CH3OH adsorbed on the Si-terminated NbSi2(10-12) surface by r²SCAN+rVV10//rev-vdW-DF2 (remark: the same calculation in rev-vdW-DF2 missed its lab check) → binding energy to the surface (negative if bound) -0.69 eV, formation energy relative to CH4(g), H2O(g) and H2(g) 0.59 eV
4H-silicon carbide (P63mc, No. 186), H(i)-P(Si) complex, on the hexagonal site of Si, net spin 1 μB at charge +1 and 0 μB at charge 0, in a metastable form at charge +1 by DD-r²SCAN (remark: one charge is never the lowest (negative U); such barriers missed their lab check, and real ones can be far lower) → classical electron trapping barrier from configuration-coordinate potential energy curves, defect charge +1 before capture 2.30 eV, Marcus barrier for electron capture in charge state +1 1.12 eV, height of the crossing point above the initial-state minimum in the configuration coordinate diagram, hole capture at q = 0 0.00 eV, non-radiative hole-capture barrier by Marcus theory, starting from charge state 0 0.00 eV